DFT results

## clean W(110), 3-hexyne adsorbed, 1.13 nm² supercell
r2SCAN+rVV10 results
molecular E_ads, negative for exothermic adsorption: -5.03 eV

## magnesium titanium iridium boride (Mg₂TiIr₅B₂) (space group P4/mbm), r2SCAN-relaxed structure
PBEsol + Boltzmann transport with a constant mean free path results
remark: the same calculation in r2SCAN missed its lab check; the mean Hall coefficient's sign depends on the scattering that is assumed; so anisotropic that a polycrystal's value can lie far from the mean
295 K ordinary Hall coeff. (low field, B along a, − for electrons, + for holes): 5.40 ×10⁻¹⁰ m³/C
low-field ordinary R_H (295 K, H ∥ c): -5.20 ×10⁻¹⁰ m³/C
low-field ordinary Hall constant at 295 K, averaged over field directions (positive if hole-like): 1.87 ×10⁻¹⁰ m³/C

## non-crystalline Si₃N₄ with 4.3 surface NH₂ and 4.3 surface NH per square nanometer, reaction N-H* + MoCl5 → N-MoCl4* + HCl at a full inhibitor layer of trichloro(propyl)silane (bound by Si(nPr)Cl3 + H* → SiC3H7Cl2* + HCl; 2.6 per nm²), less one molecule per cell,, 1.16 nm² supercell
r2SCAN+rVV10 results
remark: not checked against measurements; from a constrained structure, not a true saddle; its edge-sharing tetrahedra may be unusually reactive; one patch of a glass that a learned potential made; the slab has a lower form
apparent activation energy relative to the separated reactants: 0.40 eV
activation barrier from the adsorbed state: 1.15 eV
TS energy on the inhibited surface relative to that on the uninhibited surface, each at its best site: 1.39 eV

## a-In–Ga–Zn–O with cation ratio In:Ga:Zn = 5:1:3, O vacancy (charge +1; the missing O was bonded to 2 In and 2 Zn; nearest metals Zn at 2.0 Å, Zn at 2.0 Å, In at 2.5 Å, In at 2.7 Å and Zn at 2.8 Å)
HSE06 on r2SCAN geometries results
remark: not checked against measurements; a learned potential made the glass; it may ionize in a larger cell; this form is never the stable one in HSE06
standard deviation of the complete electron paramagnetic resonance line shape from hyperfine coupling to indium, gallium and hydrogen nuclei: 22.6 mT
square root of the second central moment of the full EPR spectrum due to In, Ga and H hyperfine interactions without the nucleus contributing most: 19.1 mT
spin participation number divided by the number of atoms in the cell (N ≈ 170): 0.059

## a-In–Ga–Zn–O with cation ratio In:Ga:Zn = 2:2:1, Ga atom (bonded to 4 O; 3.59 Å from the defect) at interstitial H (charge +1; as a hydroxyl; nearest metals Ga at 2.3 Å, Zn at 2.5 Å, Zn at 2.9 Å, In at 3.0 Å and In at 3.1 Å)
LAK on r2SCAN geometries results
remark: such values missed their lab check; a learned potential made the glass
⁷¹Ga C_Q: 14.9 MHz

## gaseous BH2I, name: iodoborane
CCSD(T)//ωB97X-D3(BJ) results
vertical ionisation energy (VIE): 9.90 eV
adiabatic ionization potential: 9.82 eV

## germanium, pair made of a substitutional As atom and a substitutional P atom, at the measured lattice, charge 0, atom: As with 3 Ge at 2.47 Å, part of the defect
r²SCAN results
ground-state q_Bader(As): -0.32 e

## low-density amorphous InGaZnO₄ (5.24 g/cm³), O atom (bonded to 3 In and 1 Zn; 2.67 Å from the defect) at interstitial H (charge -1; as H on metal; nearest metals In at 1.8 Å, In at 1.9 Å, Zn at 2.6 Å, Ga at 2.8 Å and In at 3.4 Å)
HSE06 on r2SCAN geometries results
remark: such values missed their lab check; a learned potential made the glass; usually not the lowest form at this charge; includes a lasting rearrangement of the glass
¹⁷O quadrupole coupling constant (C_Q): -2.95 MHz

## Cl on O's site in amorphous In-Ga-Zn oxide (In:Ga:Zn = 2:1:2), at an O site originally bonded to Zn at 2.01 Å, In at 2.08 Å, In at 2.19 Å, In at 2.24 Å
r²SCAN results
remark: a learned potential made the glass; not checked against measurements; one site in one model
reaction energy ΔE for V_O (charge 0) + ½Cl₂ → filled site (charge +1) with E_F at the conduction band minimum (negative if favourable): -1.92 eV
reaction energy ΔE for V_O (charge +2) + ½Cl₂ → filled site (charge +1) with E_F at the conduction band minimum (negative if favourable): -2.75 eV

## P substituting for Al at the Σ5 (310)[001] symmetric tilt grain boundary in RhAl with the CsCl structure, most favorable segregation site, 1 solute per 0.84 nm²
r²SCAN results
d_min(P-Rh) at the P solute: 2.26 Å
d_min(P-Al) at the P solute: 2.55 Å
atoms-in-molecules (AIM) charge of the P solute atom: -0.19 e
Voronoi volume V_V of solute P: 13.4 Å³

## a-In–Ga–Zn–O with cation ratio In:Ga:Zn = 1:3:6, Zn atom (bonded to 5 O; 3.06 Å from the defect) at interstitial H (charge -1; as H on metal; nearest metals Ga at 1.6 Å, Ga at 2.3 Å, Zn at 2.6 Å, Zn at 3.1 Å and Zn at 3.3 Å)
HSE06 on r2SCAN geometries results
remark: such values missed their lab check; a learned potential made the glass; usually not the lowest form at this charge
zinc-67 quadrupolar coupling C_Q: 21.5 MHz

## niobium trialuminide (space group I4/mmm), Fᵢ migration, at the energy maximum along the (001) in-plane migration path, F 2-fold coordinated by Al
r²SCAN results
remark: rough, from a coarse k-mesh
V_rel: 13.0 Å³

## HNEtMe adsorbed on hydroxylated α-Al2O3(0001), with 15.3 bridging OH per nm², not dissociated, surface concentration 0.73E14 cm-2
r2SCAN+rVV10 results
net Bader charge of the adsorbate: 0.02 e
adsorption-induced change in vacuum level, ΔE_vac: -0.05 eV

## rutile TiO₂ with 1 Al_Ti and 1 H_i per 8-f.u. cell, lowest-energy configuration found, (101) film coherently strained to MoO₂, space group P1
DD-PBE0 on r2SCAN+rVV10 geometries results
remark: not checked against measurements; for one orientation of the dopants
calculated electronic band gap: 3.8 eV

## atomic Sc adsorbed on Al/Sc-terminated Al3Sc(111)
optB88-vdW//rev-vdW-DF2 results
remark: the same calculation in rev-vdW-DF2 missed its lab check
formation energy relative to Sc(s): 0.45 eV

## wurtzite AlN:O with 6.25% anion-site substitution and 2.08% of cation sites vacant for charge compensation, (0001) film, biaxial misfit strain +1%, Al₄₇N₄₅O₃ computational cell
GGA-PBEsol results
remark: the same calculation in r2SCAN+rVV10 missed its lab check
ε∞ (E ⊥ c): 4.45
electronic dielectric constant along [0001]: 4.65

## solid In(C10H18NO2)2Cl (C10H18NO2 has SMILES CCOCCCN=C(C)C=C(C)[O-]), molecular crystal, space group P21/c, 4 formula units per primitive cell, hypothetical packing copied from the Ga analogue
r2SCAN+rVV10//rev-vdW-DF2 results
remark: the same calculation in rev-vdW-DF2 missed its lab check on differences between like compounds
ΔE_sub (static, no vibrations): 189.7 kJ/mol
estimated sublimation enthalpy ΔH_sub at 298 K (static ΔE_sub − 2RT): 184.8 kJ/mol

## a-In–Ga–Zn–O with cation ratio In:Ga:Zn = 3:1:2, O atom (bonded to 2 In, 1 Ga and 1 Zn at 1.87 to 2.45 Å), quenched structure 7, no defects
LAK on r2SCAN geometries results
remark: such values missed their lab check; a learned potential made the glass
¹⁷O quadrupole coupling constant (C_Q): -2.89 MHz

## the reaction TiCl3* → TiCl2* + Cl* on Al-terminated Al3Ti(110)
rev-vdW-DF2 results
Ti-Cl bond length in the transition state (breaking bond): 3.31 Å
magnitude of the TS imaginary frequency with the slab atoms held fixed: 66 cm-1
Bader charge on the adsorbate in the transition state (net): -1.30 e
zero-point energy contribution to the forward activation barrier: -0.01 eV

## clean Mo(110), full inhibitor layer of (dimethylamino)trimethylsilane (bound by SiMe3(NMe2) → SiC5H14N* + ½ H2), surface cell area 1.54 nm², 2.0 molecules nm⁻²
r2SCAN+rVV10 results
remark: this method missed its lab check on layers' densities and losses
average reaction energy per molecule: -1.41 eV
reaction energy of re-inserting the least stable molecule into the layer: -1.22 eV

## vacuum-separated HfO₂ (111) slab containing 5 cation planes and constructed from the non-centrosymmetric orthorhombic structure (space group Pca2_1), polar c axis, 1 O replaced by N on the positive surface and 1 by F on the negative surface per 45 Å² cell
one-shot HSE06 on r2SCAN+rVV10 orbitals and geometries results
remark: this method missed its lab check; the k-mesh can miss a band edge
bulk-referenced ionization potential of the positively polarized surface: 7.64 eV
ionisation potential from the bulk valence band maximum at the negatively polarised face: 8.02 eV

## gas-phase ion-pair formation e⁻ + Ru(MeCp)(NH2) → Ru(MeCp)⁺ + NH2⁻ + e⁻
B2GP-PLYP-D3(BJ)//ωB97X-D3(BJ) results
remark: not checked against measurements
0 K thermochemical limit for the reaction: 8.84 eV

## beryllium-doped tetragonal Hf₀.₅Zr₀.₅O₂ (space group P42/nmc) with Be on 3.12% of its cation sites and compensating vacancies on 1.56% of its O sites, lattice-matched to the polar phase's (111) plane under 0% biaxial strain, own minimum-energy orientation, cation disorder from a single Zr₁₆Hf₁₅BeO₆₃ SQS
r2SCAN+rVV10 results
remark: not checked against measurements; the tetragonal cell is distorted, and is tetragonal only on average
mean high-frequency relative permittivity: 4.84

## diamond (carbon), pair made of a substitutional B atom and a substitutional Si atom, most stable configuration of each charge state
DD-r2SCAN results
defect relaxation volume for q = 0: 10.3 Å³
formation energy sensitivity to equibiaxial tensile strain in the (001) plane for the defect with charge 0, ∂E_form/∂ε: -539 meV/%
minimum ∂E_form/∂ε over orientations, uniaxial tension along [110] with lateral relaxation, charge state 0: -305 meV/%
maximum ∂E_form/∂ε over orientations, uniaxial tension along [110] with lateral relaxation, charge state 0: -229 meV/%